First-principles data

r2SCAN run on oxygen vacancy with incorporated sulfur near the interface between amorphous Al2O3 and the amorphous InGa3Zn2O8 beneath it, d_int = 0.3 Å (in a-InGa3Zn2O8, from interface #1) (remark: one site in one model; includes a wider rearrangement of the stack; a lower structure may be missing; its depth differs with its charge; not checked against measurements) finished: binding energy (positive if bound) relative to a free S atom (charge +2 before and after) = 1.75 eV
r2SCAN run on a Ga dangling bond (backed by three N) with added S near the interface of Si3N4 on the polar faces of GaN, 0.6 Å into the GaN from interface 1, the Ga face, (0001), of GaN against Si3N4 (remark: one site in one model; the site was built around H, so may be tight; a lower structure may be missing; the passivant also bonds to other atoms; its rebonding leaves an atom further out short of a bond; not checked against measurements) finished: binding energy (positive if bound) relative to a free S atom (charge +1 before and after) = 2.33 eV, binding energy (positive if bound) relative to a free S atom (Fermi level at the VBM of GaN) = 2.70 eV, binding energy (positive if bound) relative to a free S atom (Fermi level at mid-gap of GaN) = 2.33 eV